Simulation summary

- cadmium zinc telluride CdZn3Te4 (P3m1), +2.4% biaxial strain in the (0001) plane: DFT-LDA CBM effective mass 0.07 m₀
- elpasolite YNaCs2Cl6: GW (G0W0@PBE) calculated E_g (direct) 8.003 eV